Computed values

When LiAg4 (Immm) is calculated with optB86b-vdW (remark: doubtful: it includes the strain energy of another functional's geometry), the formation energy is -0.09 eV/atom.
When trigonal AlInPAs (P3m1) (-3% uniaxial strain along [1-100]) is calculated with M11, the calculated smallest direct gap is 5.610 eV.
We ran DFT-LDA on tetragonal Co<sub>2</sub>RhZnC (P4/mmm) (remark: doubtful: it includes the strain energy of another functional's geometry) and found that its formation energy is -0.06 eV/atom.
When orthorhombic NbY<sub>3</sub>O<sub>7</sub> (Cmcm) (+0.8% biaxial strain in the (001) plane) is calculated with PBE0, the calculated band gap is 5.22 eV.
We ran HSE on tetragonal Y<sub>2</sub>AsBi (P4/mmm) and found that its formation energy is -1.39 eV/atom.
When monoclinic FeOI (P2/c) is calculated with r2SCAN+rVV10, the formation energy is -1.17 eV/atom.
When tetragonal VTiO<sub>4</sub> (I4<sub>1</sub>md) is calculated with MGGAC, the calculated band gap is 0.00 eV.
We ran HISS on orthorhombic AgAu<sub>2</sub>Y<sub>3</sub>Cd<sub>2</sub>Mg (Ama2) and found that its density of states within about 0.4 eV of the Fermi level is 0.538 states/eV per atom.
When PbGa2Se2Te2 (Cccm) is calculated with GGA-PBEsol, the volume is 28.5 Å³/atom.
We ran GW (G₀W₀@r2SCAN) on tetragonal TaRb<sub>2</sub>SBr<sub>5</sub> (I4mm) and found that its calculated band gap is 3.94 eV.
When orthorhombic MoTi<sub>3</sub>Si<sub>4</sub> (Pmmm) (+1.5% biaxial strain in the (001) plane) is calculated with r²SCAN, the longest distance from Ti to its first shell of neighbours is 2.891 Å and the strain normal to the (001) plane is -1.411 %.
We ran PET-MAD-S 1.6+D3(BJ) (machine-learned potential) on monoclinic Al<sub>2</sub>GaSc<sub>3</sub>N<sub>6</sub> (Cm) (-0.8% uniaxial strain along [001]) and found that its energy relative to the unstrained cell is 0.653 meV/atom and its uniaxial stress, positive in tension is -2.143 GPa.